Simulation summary

Crystal, Symmetry, System, Theory, Remark, Result
trigonal Ga3Ge2RuSc3, "P31m, trigonal", -, r2SCAN+D3(BJ)-ATM, -, electronic DOS in a window of about ±0.4 eV centered on the Fermi energy 0.267 states/eV per atom
tetragonal AgPd3Ti2, "P4mm, tetragonal", "Ag-site Cd, 1 in 4", r²SCAN, -, ΔE_sub -0.20 eV
tetragonal Pd5SbTi, "P4/mmm, tetragonal", -, HSE, -, electronic DOS in a window of about ±0.4 eV centered on the Fermi energy 0.379 states/eV per atom
AlCuPt, -, "(110)-oriented film, about 8 Å thick, with Ag for the outermost Cu", GGA-PBEsol, -, electron work function 4.34 eV
monoclinic Cu2In2Sb, "C2/m, monoclinic", "Cu-site Pt, 1 in 12", TM, doubtful: it includes the strain energy of another functional's geometry, ΔE_sub -0.91 eV
MoO2Cl2, Pmc21, "sheet, 2 layers", HISS+SOC, -, VBM depth below vacuum 9.57 eV
orthorhombic Si8Ti3V3W2, "Pmm2, orthorhombic", "W-site Mo (next to 6 Si, 2 Ti and 4 W), 1 in 4", r²SCAN, -, electronic DOS in a window of about ±0.4 eV centered on the Fermi energy 0.539 states/eV per atom
orthorhombic CaRhZn, "Pnma, orthorhombic", -, SevenNet-0 (machine-learned potential), -, formation energy from the elements -0.49 eV per atom
hexagonal Sb2Sc6Zn, "P-62m, hexagonal", "neutral Sb vacancy, 27-atom cell", GGA-PBEsol, -, electronic DOS in a window of about ±0.4 eV centered on the Fermi energy 1.396 states/eV per atom
CuAl2-type NiTa2, "I4/mcm, tetragonal", -, GGA-PBEsol, -, formation energy from the elements -0.25 eV per atom
orthorhombic CGe3Si2Sn2, "Cmm2, orthorhombic", "C-site P (next to 4 Sn), 16.7% P", HISS, -, electronic DOS in a window of about ±0.4 eV centered on the Fermi energy 0.071 states/eV per atom
monoclinic BNa3S3, "C2/c, monoclinic", "neutral Na vacancy (site 1 of 2), 28-atom cell", vdW-DF-cx, -, net μ_spin per cell 1 Bohr magnetons; largest local magnetic moment (spin contribution) 0.186 Bohr magnetons
(100) tetragonal Ba2I2MgS2 surface, "I4/mmm, tetragonal", 7.4 Å film, HISS, -, calculated E_gap 2.94 eV
orthorhombic BrO4Y3, "Cmcm, orthorhombic", "Br-site S, 1 in 4", MGGAC, -, net μ_spin per cell 1.016 Bohr magnetons; largest local magnetic moment (spin contribution) 0.501 Bohr magnetons
monoclinic ordered In0.75Al0.25P0.75Sb0.25, "Pm, monoclinic", -, revPBE0, -, calculated maximum bandgap in the neighbourhood of the Fermi energy 1.260 eV; calculated HOMO-LUMO gap 1.260 eV
hexagonal FeGeTa, "P-62m, hexagonal", -, r²SCAN, "doubtful: the cells may be in different spin or electronic states, so their differences needn't come from the stated change", electronic DOS in a window of about ±0.4 eV centered on the Fermi energy 0.686 states/eV per atom
Ta3NbP4, Pmm2, "neutral P vacancy (site 2 of 4), 32-atom cell, from the pure elements", MACE-MPA-0 (machine-learned potential), -, ΔE_f 3.34 eV
(100) tetragonal BaCuGe3 surface, "I4mm, tetragonal", 6.8 Å film, HSE12s+SOC, doubtful, electronic DOS in a window of about ±0.2 eV centered on the Fermi energy 0.396 states/eV per atom
BaOsF6, R-3m, "Ca substituting for Ba, 1 in 4", HSE, -, calculated HOMO-LUMO gap 2.160 eV; net μ_spin per cell 8 Bohr magnetons; largest local magnetic moment (spin contribution) 1.248 Bohr magnetons
(001) triclinic CrN3Sr2 surface, "P-1, triclinic", 12.1 Å film, HISS, -, calculated minimum direct energy gap 2.887 eV
rhombohedral FeMg2O6Ta, "R3, rhombohedral", "O-site Cl (site 1 of 2), 16.7% Cl", GGA-PBEsol, not the ground state, calculated maximum bandgap in the neighbourhood of the Fermi energy 1.255 eV; calculated HOMO-LUMO gap 0.119 eV
(110) chalcopyrite BCuSe2 surface, -, 5.6 Å film, HSE, -, calculated minimum direct energy gap 1.935 eV
Ta4InC2As, P-6m2, "P substituting for As, 1 in 4", GGA-PBEsol, -, electronic DOS in a window of about ±0.4 eV centered on the Fermi energy 0.368 states/eV per atom
tau-AlMn, "P4/mmm, tetragonal", "Mn-site Ag, 1 in 16", r2SCAN+rVV10, -, ΔE_sub 1.05 eV
(100) orthorhombic Al2LaO6Sc surface, "Imm2, orthorhombic", 10.6 Å film, LDA, doubtful: it includes the strain energy of another functional's geometry, specific surface energy 1.49 J/m^2
AuSbTe, C2/c, -, HSE, -, mean atomic volume 28.3 A^3/atom
MnAlSi, I4mm, "(110) surface, 4.2 Å film", PBEsol+DMFT, -, max. long-lived d moment (PM state) 2.050 Bohr magnetons; largest instantaneous d-shell moment m_inst 2.637 Bohr magnetons
trigonal C2NZr6, "P-31m, trigonal", -, GGA-PBEsol, -, electronic DOS in a window of about ±0.4 eV centered on the Fermi energy 0.841 states/eV per atom
FeCoPt2, I4/mmm, "(100) surface, 5.7 Å film", r²SCAN, doubtful: it includes the strain energy of another functional's geometry, specific surface energy 2.31 J/m^2
tetragonal Hf4NiSi, "P4/mcc, tetragonal", -, GGA-PBEsol, -, mean atomic volume 17.8 A^3/atom
Au, Im-3m, "Sc substituting for Au, 1 in 32", PET-MAD-S 1.6 (machine-learned potential), -, ΔE_sub -2.66 eV
PbZrO3, Pbam, "Ti substituting for Zr, 1 in 8", r²SCAN, -, ΔE_sub 1.14 eV